Calculated properties

## α-cristobalite SiO2(101) with 4.9 single silanols per nm², reaction Ta-O-H* + ZnEt2 → Ta-O-ZnEt* + C2H6 (next cycle's ligand exchange; following O-H* + TaCl5 → O-TaCl4* + HCl and then O-TaCl4* + H2O → O-TaCl3(OH)* + HCl and then O-TaCl3(OH)* + H2O → O-TaCl2(OH)2* + HCl and then O-TaCl2(OH)2* + H2O → O-TaCl(OH)3* + HCl and then O-TaCl(OH)3* + H2O → O-Ta(OH)4* + HCl; the grafted Ta is bonded to one O and one OH of the surface), 1.63 nm² cell
transition-state theory on r2SCAN+rVV10 results
remark: this method missed its lab check on barriers
log10 of the rate of crossing the barrier in s⁻¹ (from the gas at 1 Torr, per free site, 400 °C): 4.2
log10 of the rate constant of crossing the barrier in s⁻¹ (from the adsorbed state, 100 °C): 10.2
log10 of the rate constant of crossing the barrier in s⁻¹ (from the adsorbed state, 200 °C): 10.6
log10 of the rate constant of crossing the barrier in s⁻¹ (from the adsorbed state, 300 °C): 10.9
log10 of the rate constant of crossing the barrier in s⁻¹ (from the adsorbed state, 400 °C): 11.1

## rhombohedral YOF (R$\bar{3}$m, #166), O-site Se (Se$_{O}$)
r2SCAN with HSE06 band edges results
remark: an unsure finite-size correction; the host's gap may be too narrow
transition level above valence band (+6/+4): 1.46 eV
transition level below conduction band (+6/+4): 5.18 eV
transition level above valence band (+4/+2): 1.65 eV
transition level below conduction band (+4/+2): 4.99 eV

## a shorted capacitor of polar (Pca21) HfO2 (111) between Au(111) electrodes, 6 cation planes thick, fcc Au strained to fit the film, abrupt single-domain model, polarization counted from cubic fluorite, planes counted from the interface that the polarization points away from
r2SCAN+rVV10 results
remark: not checked against measurements; the electrode is strained by up to 7.7%; an electrode reconstructed
out-of-plane polar cation-anion offset in cation plane 1: 0.13 Å
out-of-plane polar cation-anion offset in cation plane 2: 0.14 Å
out-of-plane polar cation-anion offset in cation plane 3: 0.15 Å
out-of-plane polar cation-anion offset in cation plane 4: 0.15 Å
out-of-plane polar cation-anion offset in cation plane 5: 0.15 Å
out-of-plane polar cation-anion offset in cation plane 6: 0.17 Å

## (111)-oriented germanium in which every top surface atom carries one H atom, etch step (*Ge)3GeCl + Cl2(g) → (*Ge)2GeCl2 + *GeCl (Cl2 breaking the Ge-Ge back bond), 1.25 nm² cell
transition-state theory on RPBE//r2SCAN+rVV10 results
remark: r2SCAN+rVV10 missed its lab check on barriers; a lower path may exist
log10 of the rate of crossing the barrier in s⁻¹ (from the gas at 1 Torr, per free site, 25 °C): -14.5
log10 of the rate of crossing the barrier in s⁻¹ (from the gas at 1 Torr, per free site, 250 °C): -7.1
log10 of the rate of crossing the barrier in s⁻¹ (from the gas at 1 Torr, per free site, 600 °C): -3.1

## aqueous equilibrium [Bi(C2H8NO)(OH)(H2O)5]³⁺ ⇌ [Bi(C2H7NO)(OH)(H2O)3]²⁺ + 2 H2O + H⁺, ligand, in any protonation state: ethanolamine
ωB97M-V/SMD//B3LYP-D4 with 12 explicit outer waters results
remark: this method missed its lab check; the method's mean absolute error on like measurements is 1.6 log units
pKa at 25 °C: 2.1
standard Gibbs energy of reaction at 25 °C: 11.8 kJ/mol

## Al$_5$Mo (R$\bar{3}$c, #167), O–vacancy complex (O$_{i}$–V$_{Al}$), vacancy on the 12c Al site, in a hole beside the vacant site
RPBE results
remark: not checked against measurements
formation energy relative to that of O's most stable site (extreme Al-rich limit, where a native defect costs no energy): 0.82 eV
formation energy relative to that of O's most stable site (extreme Mo-rich limit, where a native defect costs no energy): 0.32 eV
formation energy relative to that of O's most stable site (chemical potentials midway between their two extremes): 0.57 eV

## Ti(OiPr)4 adsorbed on amorphous Al2O3 with 7.2 F per nm², coverage 0.45 per nm², intact
r2SCAN+rVV10 results
remark: one small patch, and a learned potential made the glass; the surface is metastable, as it has a lower form; a bond of the surface opens
deformation energy of the surface: 3.49 eV
deformation energy of the adsorbate: 1.73 eV
interaction energy of the deformed adsorbate and surface: -8.19 eV
nonlocal dispersion term of the adsorption energy: -0.96 eV

## Zr-doped α-Ga$_2$O$_3$ (space group R-3c), 1.56% Zr on the Ga sublattice, 6.5×10²⁰ cm⁻³, periodic array of neutral dopants, at the undoped r2SCAN lattice, no spin-orbit coupling
TASK on r2SCAN geometries results
remark: the same calculation in HSE06 missed its lab check
optical effective mass along c (undoped host with as many electrons in rigid bands): 0.401 m_e
optical effective mass perpendicular to c (undoped host with as many electrons in rigid bands): 0.382 m_e

## amorphous Ga-Zn oxide (Ga:Zn = 1:2), O atom (bonded to 2 Ga and 1 Zn; 3.82 Å from the defect) at interstitial H (charge +1; as a hydroxyl; nearest metals Ga at 2.4 Å, Zn at 2.5 Å, Zn at 2.5 Å, Zn at 2.7 Å and Zn at 2.7 Å)
HSE06 on r2SCAN geometries results
remark: such values missed their lab check; a learned potential made the glass; includes a lasting rearrangement of the glass; the sign means little, as η is near 1
quadrupole coupling C_Q of ¹⁷O: 4.17 MHz

## Ni$_3$Al (Pm$\bar{3}$m, #221), diffusion of interstitial P, on the way P takes a site of Ni and pushes that atom out, under 1 bar each of PH3 and H2, as if the solution stayed dilute and no compound formed
r2SCAN + harmonic transition-state theory results
remark: not checked against measurements; run without spin, though r2SCAN would give the crystal moments; beyond the dilute limit, so only a formal value
log10 of the permeability in atoms/(m s) (800 °C): 13.4

## Co adatom on monolayer WS$_2$, biaxial tensile strain ε = 3%, single-adatom limit
rev-vdW-DF2 results
remark: the same calculation in r2SCAN+rVV10 missed its lab check on barriers
hopping diffusion barrier in the easiest direction: 0.791 eV

## Mn in place of Ti paired with a vacancy of O at the head-to-tail 90° domain wall on (101) in tetragonal PbTiO3, charge 0, defect at (0.5, 0.5, 0.5) and (0.5, 0.5, 0) of the non-polar parent's cell, one defect per 89 Å² of wall
r2SCAN on r2SCAN+rVV10 geometries results
remark: not checked against measurements
binding energy to the wall (positive if they attract): 0.328 eV
size of its energy difference between the two domains: 0.033 eV

## IrAl$_3$ (P6$_3$/mmc, #194), Na3As-type structure, in tension along [0001], other stresses relaxed
r2SCAN meta-GGA results
distance between the Ir-Al neighbours that the load stretches most (at 0% tensile strain): 2.552 Å
distance between the Ir-Al neighbours that the load stretches most (at 1% tensile strain): 2.578 Å
distance between the Ir-Al neighbours that the load stretches most (at 2.5% tensile strain): 2.618 Å
distance between the Ir-Al neighbours that the load stretches most (at 5% tensile strain): 2.687 Å
distance between the Ir-Al neighbours that the load stretches most (at 7.5% tensile strain): 2.761 Å
distance between the Ir-Al neighbours that the load stretches most (at 10% tensile strain): 2.840 Å

## In-Ga-Zn oxide (amorphous, 2:1:3 metal atomic ratio), metal with a share of the trapped electrons at an O vacancy holding one H (charge -1; with two electrons trapped on metals)
r2SCAN ΔSCF results
remark: not checked against measurements; a learned potential made the glass; most sites may ionize in a larger cell; some sites aren't minima in HSE06; some sites include a lasting rearrangement of the glass; most sites are probably less stable than at charge +1
scatter (1σ) of the core-level In 3d binding-energy shift (over 27 sites where that is In): 0.27 eV
scatter (1σ) of the core-level Zn 2p binding-energy shift (over 10 sites where that is Zn): 0.31 eV

## clean Mo(110) + 1.2 N/nm², recoil ejection of MoN from the surface, kick along the outward normal to the group MoN as a whole with ligands that it shared with its neighbours, which has 10 Mo-Mo and 3 N-Mo bonds to the surface and whose Mo lies 1.10 Å below the highest atom, 0.84 nm² cell at 0 K, one trajectory after a recoil of 9.319 eV, the departing fragment being the kicked atoms with any ligands that hung on them, less any that have broken away
r2SCAN molecular dynamics results
rise of the departing fragment (at 147.86 fs): 3.52 Å
rise of the departing fragment (at 201.01 fs): 4.01 Å
rise of the departing fragment (at 228.41 fs): 4.75 Å

## amorphous form of In$_2$O$_3$, O atom (bonded to 3 In; to 4 In without the defect; 2.52 Å from the defect) at an O vacancy (charge +2; the missing O was bonded to 3 In; nearest metals In at 2.1 Å, In at 2.2 Å, In at 2.5 Å, In at 3.4 Å and In at 3.8 Å)
HSE06 on r2SCAN geometries results
remark: such values missed their lab check; a learned potential made the glass
quadrupole coupling C_Q of ¹⁷O: 4.57 MHz